[rev-vdW-DF2] the reaction H2* → 2 H* on Al-terminated θ-CuAl2(001) precovered with 21.9 H per nm², 1.46 nm² cell (remark: this method missed its lab check on clean surfaces' barriers; a stray imaginary mode, so a lower structure may lie near; the surface itself rearranges; the layer rearranges into a higher form than its reference, and a lower one may exist): activation barrier from the adsorbed reactant = 1.38 eV
[rev-vdW-DF2] breakdown of SiClOCH(CH3)2 already adsorbed on Si/Ti-terminated Ti5Si3(0001) into CH3CH(CH3)O* and SiCl* (remark: this method missed its lab check; the program warned about an electronic state; the barrier may be too low, as DFT didn't follow the whole path): activation barrier from the adsorbed reactant = 0.58 eV
[r²SCAN+rVV10//rev-vdW-DF2] reaction CHC* → CH* + C* on Al-terminated D023-ZrAl3(110) (remark: the same calculation in rev-vdW-DF2 missed its lab check; the saddle has no imaginary mode on a rigid slab): activation barrier from the adsorbed reactant = 1.31 eV
[rev-vdW-DF2] breakdown of CHC(CH)O already adsorbed on Al/Ru-terminated RuAl(110) into CHCO* and CH* (remark: this method missed its lab check): activation barrier from the adsorbed reactant = 0.43 eV
[rev-vdW-DF2] HCHO* decomposition to CH2* + O* over Rh(111) in the presence of coadsorbed ethylcyclopentadienyl (EtCp) at 1.9 nm⁻², 1.57 nm² cell (remark: this method missed its lab check on clean surfaces' barriers): activation barrier from the adsorbed reactant = 1.03 eV, reverse activation barrier from the separately adsorbed products = 1.24 eV
[RPBE//rev-vdW-DF2] *H2O → *OH + *H on CH2CHCH2*-precovered Ir(111), 2.9 CH2CHCH2* nm⁻², 1.03 nm² cell: activation barrier from the adsorbed reactant = 0.92 eV, reverse activation barrier from the separately adsorbed products = 0.53 eV
[optB88-vdW//rev-vdW-DF2] the reaction Pt(CH3)2(Cp)* → Pt(CH3)2* + (Cp)* on Si-terminated PtSi(011) (axes b < a < c) (remark: the same calculation in rev-vdW-DF2 missed its lab check; the barrier may be too low, as DFT didn't follow the whole path): activation barrier from the adsorbed reactant = 0.28 eV
[r²SCAN+rVV10//rev-vdW-DF2] elementary step SiH3Cl* → SiH3* + Cl* on the Si termination of Mo3Si(110) at 7.4 nm⁻² Br precoverage, 1.35 nm² cell (remark: the same calculation in rev-vdW-DF2 missed its lab check on clean surfaces' barriers; the layer rearranges into a higher form than its reference, and a lower one may exist): activation barrier from the adsorbed reactant = 1.25 eV, energy of the transition state relative to the gas-phase reactant = 0.98 eV
[optB88-vdW//rev-vdW-DF2] splitting of chemisorbed Al(CH3)2Cl into adsorbed Al(CH3)2 and a chlorine adatom on Al-terminated NiAl(100) (remark: the same calculation in rev-vdW-DF2 missed its lab check; it probably has a faster way to split): activation barrier from the adsorbed reactant = 0.17 eV, energy of the transition state relative to the gas-phase reactant = -1.84 eV
[r²SCAN+rVV10//rev-vdW-DF2] reaction Co(acac)2* → Co(CH3C(O)CHC(CH2)O)(acac)* + H* on Si-terminated CoSi2(111) precovered with 4.7 I per nm², 1.49 nm² cell, acac: acetylacetonate (remark: the same calculation in rev-vdW-DF2 missed its lab check on clean surfaces' barriers; the layer rearranges into a higher form than its reference, and a lower one may exist; may be bound too weakly, as this method favours another spin): activation barrier from the adsorbed reactant = 0.81 eV, energy of the transition state relative to the gas-phase reactant = -0.01 eV
[RPBE//rev-vdW-DF2] reaction Si3H8* → SiH3SiH2* + SiH3* on Si-terminated C54-TiSi2(111) precovered with 3.9 (Cp) per nm², 1.82 nm² cell (remark: it may split as it lands; the layer has a lower arrangement that the search missed; the saddle has no imaginary mode on a rigid slab; the layer rearranges into a higher form than its reference, and a lower one may exist; DFT didn't follow the whole path; the reactant is unbound in this method, so this means little): activation barrier from the adsorbed reactant = 3.56 eV
[RPBE//rev-vdW-DF2] the reaction Ni(CO)4* → Ni(CO)3* + CO* on Si-terminated NiSi2(111) precovered with 2.6 N(CH3)2 per nm², 1.15 nm² cell (remark: an adsorbed state may be short-lived; the reactant is unbound in this method, so this means little): activation barrier from the adsorbed reactant = 1.89 eV
[optB88-vdW//rev-vdW-DF2] breakdown of HfH(NH)Cl already adsorbed on Hf/N-terminated HfN(100) into HfHCl* and NH* (remark: the same calculation in rev-vdW-DF2 missed its lab check): activation barrier from the adsorbed reactant = 2.31 eV
[optB88-vdW//rev-vdW-DF2] dissociation of adsorbed SiH2I2 into adsorbed SiHI2 and H on Ni/Si-terminated NiSi(111) with 7.8 preadsorbed Ni atoms per nm², 1.16 nm² cell (remark: the same calculation in rev-vdW-DF2 missed its lab check on clean surfaces' barriers; the surface itself rearranges; an adsorbate has partly split; an adsorbed state may be short-lived; it may split as it lands; the path may rise further; only an estimate, as no saddle converged; further bonds break past the saddle; the top lies below the separated reactants or products): activation barrier from the adsorbed reactant = 0.01 eV
[r²SCAN+rVV10//rev-vdW-DF2] elementary step SiH4* → SiH3* + H* on the Si termination of tetragonal MoSi2(112) at 16.9 nm⁻² F precoverage, 1.24 nm² cell (remark: the same calculation in rev-vdW-DF2 missed its lab check on clean surfaces' barriers; the surface itself rearranges; the layer has a lower arrangement that the search missed; the layer rearranges into a higher form than its reference, and a lower one may exist; may include a further rebuilding of the surface): activation barrier from the adsorbed reactant = 1.61 eV
[RPBE//rev-vdW-DF2] reaction Al(iPr-amd)(CH3)2* → Al(CH3)2* + iPr-amd* on Co(0001), iPr-amd: N,N'-diisopropylacetamidinate (remark: the barrier may be far too high, as the path may not begin at the reactant's lowest pose; only an estimate, as no saddle converged; the reactant is unbound in this method, so this means little): activation barrier from the adsorbed reactant = 2.88 eV
[RPBE//rev-vdW-DF2] AlH(CH3)2* → AlH(CH3)* + CH3* over RhAl(110) terminated by Al and Rh, CH3 precoverage 7.9 nm⁻², 1.01 nm² cell (remark: the surface itself rearranges; the layer rearranges into a higher form than its reference, and a lower one may exist): activation barrier from the adsorbed reactant = 2.39 eV, reverse activation barrier from the separately adsorbed products = 0.93 eV, energy of the transition state relative to the gas-phase reactant = 2.48 eV
[r²SCAN+rVV10//rev-vdW-DF2] splitting of chemisorbed CH3C(CH2)CH3 into adsorbed CH3C(CH2)CH2 and a hydrogen adatom on Al-terminated Ni2Al3(10-11) (remark: the same calculation in rev-vdW-DF2 missed its lab check): activation barrier from the adsorbed reactant = 1.25 eV, energy of the transition state relative to the gas-phase reactant = -0.30 eV
[optB88-vdW//rev-vdW-DF2] reaction Hf(CH3)(Cp)* → Hf(CH3)* + (Cp)* on Si-terminated HfSi(210) (axes b < c < a) (remark: the same calculation in rev-vdW-DF2 missed its lab check; the saddle has no imaginary mode on a rigid slab; the barrier may be too low, as DFT didn't follow the whole path; a much lower path may exist; DFT didn't follow the whole path): activation barrier from the adsorbed reactant = 2.18 eV
[r²SCAN+rVV10//rev-vdW-DF2] reaction NiCl2* → NiCl* + Cl* on Ni-terminated δ-Ni2Si(100) (axes b < a < c) precovered with 9.6 O per nm², 1.05 nm² cell (remark: the same calculation in rev-vdW-DF2 missed its lab check on clean surfaces' barriers; the surface itself rearranges; an adsorbed state may be short-lived; it may split as it lands; the layer has a lower arrangement that the search missed; the barrier may be too high, as the path starts above the reactants' lowest state; the layer rearranges into a higher form than its reference, and a lower one may exist; may include a further rebuilding of the surface; the saddle is mainly another motion than the bond's breaking): activation barrier from the adsorbed reactant = 0.29 eV
[optB88-vdW//rev-vdW-DF2] *CH3CH2I → *C2H5 + *I on CO*-precovered Mo(110), 10.7 CO* nm⁻², 1.12 nm² cell (remark: the same calculation in rev-vdW-DF2 missed its lab check on clean surfaces' barriers): activation barrier from the adsorbed reactant = 0.99 eV, reverse activation barrier from the separately adsorbed products = 1.58 eV, energy of the transition state relative to the gas-phase reactant = 0.64 eV, energy of the transition state less that on the clean surface, both relative to the gas = 1.78 eV
[rev-vdW-DF2] the reaction SiH2Cl2* → SiHCl2* + H* on Si-terminated tetragonal WSi2(112) precovered with 6.4 Br per nm², 1.24 nm² cell (remark: this method missed its lab check on clean surfaces' barriers; the surface itself rearranges; an adsorbed state may be short-lived; the layer has a lower arrangement that the search missed; the barrier may be too high, as the path starts above the reactants' lowest state; the layer rearranges into a higher form than its reference, and a lower one may exist): activation barrier from the adsorbed reactant = 1.71 eV
[optB88-vdW//rev-vdW-DF2] CH2CNH* → CH2CN* + H*, Al/Cu-terminated η2-CuAl(001), axes b < c < a (remark: the same calculation in rev-vdW-DF2 missed its lab check): activation barrier from the adsorbed reactant = 1.52 eV, energy of the transition state relative to the gas-phase reactant = -1.41 eV
[optB88-vdW//rev-vdW-DF2] the reaction O2* → 2 O* on Ru(10-15) precovered with 0.6 cymene per nm², 1.69 nm² cell, cymene: p-cymene (remark: the same calculation in rev-vdW-DF2 missed its lab check on clean surfaces' barriers; an adsorbed state may be short-lived; it may split as it lands; the search may have missed a lower arrangement of the layer): activation barrier from the adsorbed reactant = 0.09 eV
[rev-vdW-DF2] reaction CO* → C* + O* on Al/Co-terminated CoAl(110) precovered with 6.6 AlCl per nm², 0.91 nm² cell (remark: this method missed its lab check on clean surfaces' barriers): activation barrier from the adsorbed reactant = 2.11 eV, reverse activation barrier from the separately adsorbed products = 1.57 eV, energy of the transition state less that on the clean surface, both relative to the gas = 0.28 eV
[RPBE//rev-vdW-DF2] reaction Ti(N(CH3)2)2Cl2* → Ti(N(CH3)2)2Cl* + Cl* on Al-terminated γ-TiAl(110) precovered with 6.6 H per nm², 1.37 nm² cell (remark: the layer rearranges into a lower form than its reference; counts from the reactant's rearranged layer): activation barrier from the adsorbed reactant = 0.41 eV
[r²SCAN+rVV10//rev-vdW-DF2] reaction MoHCp2* → MoH(Cp)* + (Cp)* on Si-terminated Mo5Si3(110) (remark: the same calculation in rev-vdW-DF2 missed its lab check; the barrier may be far too high, as the path may not begin at the reactant's lowest pose): activation barrier from the adsorbed reactant = 0.54 eV
[RPBE//rev-vdW-DF2] the reaction Si3H8* → SiH3SiHSiH3* + H* on Co/Si-terminated CoSi(100) precovered with 13.7 Si per nm², 1.17 nm² cell (remark: the reactant is unbound in this method, so this means little): activation barrier from the adsorbed reactant = 0.55 eV
[optB88-vdW//rev-vdW-DF2] reaction Rh(CH2CHCH2)(CO)2* → Rh(CO)2* + CH2CHCH2* on Si-terminated MnP-type RhSi(011) (axes b < a < c) precovered with 7.6 CH3 per nm², 1.58 nm² cell (remark: the same calculation in rev-vdW-DF2 missed its lab check on clean surfaces' barriers; the layer rearranges into a higher form than its reference, and a lower one may exist; the saddle has no imaginary mode on a rigid slab; the search may have missed a lower arrangement of the layer): activation barrier from the adsorbed reactant = 0.23 eV
[r²SCAN+rVV10//rev-vdW-DF2] the reaction Al(CH3CH(CH2)CH3)3* → Al(CH3CH(CH2)CH3)2* + CH3CH(CH2)CH3* on Al/Sc-terminated Al3Sc(111) precovered with 2.0 (MeCp) per nm², 2.03 nm² cell (remark: the same calculation in rev-vdW-DF2 missed its lab check on clean surfaces' barriers; the surface itself rearranges): activation barrier from the adsorbed reactant = 0.37 eV